Compound  Symmetry  Functional  Result
Rb₂LiPdBr₆  R3̄m  r²SCAN+rVV10  net magnetization 0.10 μ_B/atom
V₆FeSn  Pm3̄  r2SCAN meta-GGA  absolute local spin moment on Fe including SOC 2.28 μ_B
C6H14N4O4S  C2/c  r²SCAN+rVV10  electron band mass 2.70 m_0
Sr2TaVO6  I4/m  r²SCAN+U  Vzz at the Sr nucleus -2.54 ×10²¹ V/m²; ηQ(Sr) 0.00; absolute value of the nuclear quadrupole coupling constant of strontium 18.8 MHz; highest pure quadrupole resonance frequency of strontium 3.13 MHz; Vzz at the Ta nucleus -4.17 ×10²¹ V/m²; ηQ(Ta) 0.00
K4VF6  R-3c  r²SCAN+U shifted to the HSE06 gap  long-wavelength index of refraction 1.44; high-frequency dielectric constant 2.08; 589 nm refractive index 1.45; long-wavelength birefringence 0.009; optical anisotropy Δn (589 nm) 0.011; Abbe value 78
La₆NbO₁₂  R3̄  r2SCAN meta-GGA  Vzz at the La nucleus -12.0 ×10²¹ V/m²; ηQ(La) 0.86; absolute value of the nuclear quadrupole coupling constant of lanthanum 59.5 MHz; highest pure quadrupole resonance frequency of lanthanum 11.7 MHz; Vzz at the Nb nucleus 8.50 ×10²¹ V/m²; ηQ(Nb) 0.00
KNaCoCl₄  P2₁/m  r²SCAN+U+rVV10  absolute value of the nuclear quadrupole coupling constant of sodium 1.08 MHz; highest pure quadrupole resonance frequency of sodium 0.618 MHz; Vzz at the Co nucleus -1.71 ×10²¹ V/m²; ηQ(Co) 0.87; absolute value of the nuclear quadrupole coupling constant of cobalt 17.4 MHz; highest pure quadrupole resonance frequency of cobalt 3.43 MHz
Na3Sc3GeO8  R-3m  r²SCAN shifted to the HSE06 gap  long-wavelength index of refraction 1.82; high-frequency dielectric constant 3.30; 589 nm refractive index 1.85; long-wavelength birefringence 0.131; optical anisotropy Δn (589 nm) 0.141; Abbe value 40
CeCdI₆  P3̄1m  HSE06 hybrid DFT  theoretical VBM–CBM gap 1.63 eV
RaSr₃Pd₂O₄F₄  P4mm  r2SCAN meta-GGA  ⟨V_Bader⟩(Ra) 25.9 Å^3; ⟨V_Bader⟩(Sr) 16.0 Å^3; ⟨V_Bader⟩(Pd) 19.0 Å^3; ⟨V_Bader⟩(O) 12.5 Å^3; ⟨V_Bader⟩(F) 14.9 Å^3
Sr₂Au₃ZnSb₄  P4̄m2  r²SCAN+rVV10  real part of the relative permittivity at 633 nm 7.6; imaginary permittivity ε″ at 633 nm 18
Co₂IrNb₄Se₁₂  C2/m  r²SCAN+rVV10  ⟨V_Bader⟩(Co) 11.1 Å^3; ⟨V_Bader⟩(Ir) 19.9 Å^3; ⟨V_Bader⟩(Nb) 12.9 Å^3; ⟨V_Bader⟩(Se) 25.6 Å^3
TiBe2  Fd-3m  r2SCAN meta-GGA  ε″ (interband, 0.5 eV) 59; ε″ (interband, 0.75 eV) 49; ε″ (interband, 1 eV) 39; ε″ (interband, 1.25 eV) 28; ε″ (interband, 1.5 eV) 20; ε″ (interband, 2 eV) 24
RbK4I5  I4/mmm  r²SCAN+rVV10 shifted to the HSE06 gap  direct absorption edge (α = 1 μm⁻¹) 5.00 eV; theoretical optical absorption onset relative to Eg 0.01 eV; direct absorption edge (α = 10 μm⁻¹) 5.81 eV; direct absorption coefficient at 589 nm 0.00 per μm; photovoltaic efficiency limit of a 0.5 μm film from direct optical transitions 0.0 %
Nb₂RhPt  I4/mmm  r2SCAN meta-GGA  ε″ (interband, 3 eV) 18; ε″ (interband, 5 eV) 13
K₄TlCe₃Se₈  R3̄m  r²SCAN+rVV10  shortest Ce–Se distance 2.94 angstrom; shortest Tl–Se distance 3.02 angstrom; shortest K–Se distance 3.26 angstrom
Rb₂NaInP₂  Ibam  r²SCAN+rVV10  Rb 4p orbital occupancy per atom 6.0; occupied Rb 4p band center relative to the valence band maximum -11.88 eV; In 5s orbital occupancy per atom 1.0; occupied In 5s band center relative to the valence band maximum -5.54 eV; In 5p orbital occupancy per atom 1.8; P 3p orbital occupancy per atom 4.4
Nb₂FeRuSb₂  Pm  r2SCAN meta-GGA  shortest Nb–Fe distance 2.53 angstrom; shortest Fe–Sb distance 2.56 angstrom; shortest Nb–Ru distance 2.62 angstrom; shortest Ru–Sb distance 2.64 angstrom
Zr₃RuS₆  R3̄  r2SCAN meta-GGA  ε″ (interband, 0.5 eV) 33; ε″ (interband, 0.75 eV) 22; ε″ (interband, 1 eV) 17; ε″ (interband, 1.25 eV) 12; ε″ (interband, 1.5 eV) 10; ε″ (interband, 2 eV) 7.0
Pb₅Bi₂Po₂S₆  P3̄m1  r²SCAN+rVV10  Po 6p orbital occupancy per atom 4.2; occupied Po 6p band center relative to the valence band maximum -2.19 eV; S 3p orbital occupancy per atom 4.7; occupied S 3p band center relative to the valence band maximum -2.67 eV
ScNi₄P₂  P4₂/mnm  r2SCAN meta-GGA  shortest Ni–P distance 2.23 angstrom; shortest Sc–P distance 2.73 angstrom
SrMgGe₂O₆  C2/c  r2SCAN meta-GGA  Vzz at the Sr nucleus 8.42 ×10²¹ V/m²; ηQ(Sr) 0.07; absolute value of the nuclear quadrupole coupling constant of strontium 62.1 MHz; highest pure quadrupole resonance frequency of strontium 10.3 MHz; Vzz at the Mg nucleus -3.09 ×10²¹ V/m²; ηQ(Mg) 0.06
Ba5Sn3  I4/mcm  r2SCAN meta-GGA  g(EF) 0.21 per eV per atom
Ca₄Mg₃  R3̄  r2SCAN meta-GGA  Vzz at the Mg nucleus -0.44 ×10²¹ V/m²; ηQ(Mg) 0.59; absolute value of the nuclear quadrupole coupling constant of magnesium 2.11 MHz; highest pure quadrupole resonance frequency of magnesium 0.597 MHz
Y₃Pd₈In  R3m  r2SCAN meta-GGA  ε″ (interband, 0.5 eV) 65; ε″ (interband, 0.75 eV) 46; ε″ (interband, 1 eV) 35; ε″ (interband, 1.25 eV) 28; ε″ (interband, 1.5 eV) 24; ε″ (interband, 2 eV) 23
Pr2O2(CO3)  Cmcm  r2SCAN meta-GGA  shortest C–O distance 1.27 angstrom; shortest Pr–O distance 2.40 angstrom
Ca₄ScTa₃N₈  R3̄m  r2SCAN meta-GGA  reflection dip wavelength λ_dip 720 nm; reflectance at the local minimum of the reflection spectrum 4 %
Mg₂AgGa₂  C2/m  r2SCAN meta-GGA  plasma frequency ωp 6.43 eV; Fermi-surface rms average of vF 10.6 ×10⁵ m/s; resistivity–mean free path product (ρλ) 13.2 ×10⁻¹⁶ Ω m²; minimum plasma energy ħω_p 5.70 eV; plasma frequency along the direction where it is highest 7.33 eV; ρλ along the most favorable axis 10.8 ×10⁻¹⁶ Ω m²
Sc2MgRh4Zn  R-3m  r2SCAN meta-GGA  E_form -0.83 eV/atom
Ba₃Sc₂TaO₉  P3̄m1  r2SCAN meta-GGA  Ba 5p orbital occupancy per atom 5.9; band center ε_5p − EF of occupied Ba states -10.42 eV; Sc 3d orbital occupancy per atom 1.2; band center ε_3d − EF of occupied Sc states -2.25 eV; Ta 5d orbital occupancy per atom 2.4; band center ε_5d − EF of occupied Ta states -3.34 eV
Ca₆Ag₁₆P  Im3̄m  r2SCAN meta-GGA  small-sphere absorption in water over the 400–700 nm range 36 μm²/μm³; small-sphere absorption in water over the 700–1350 nm range 4.2 μm²/μm³
Ba₂GeSb₄S₁₀  P4₂/mbc  HSE06 hybrid DFT  theoretical direct gap Eg^dir 1.85 eV; theoretical E_gap with SO coupling 1.84 eV; theoretical lowest direct energy gap with spin–orbit effects 1.84 eV